| Crystal | Space group | Theory | Remark | Energy of mixing from ZnInNO and ZnInPO in the Pmc21 structure [meV/atom] |
|---|---|---|---|---|
| In2 N1 O2 P1 Zn2 | Pm, #6 | HSE06 | doubtful: it includes the strain energy of another functional's geometry | 71.42 |